Simulation summary

r2SCAN predicts that Er1 Ir1 Sn1 (space group P-62m, #189) (remark: 4f moments left out) has a net magnetic moment μ of 0.00 μ_B/atom.